alpha-cristobalite SiO2 (101) surface carrying 4.9 × 10¹⁴ single silanols/cm², band of the Si-O stretch of O bonded to Hf and Si (mixed with the Hf-O stretch of O bonded to Hf and Si; one mode per cell) at the reacting site before the step O-HfI3* + H2O → O-HfI2(OH)* + HI (earlier: HfI4 binds at O-H and loses I as HI), simulation cell of 1.6 nm² / PBEsol (remark: such values missed their lab check in r2SCAN+rVV10) / ν̃_harm: 995 1/cm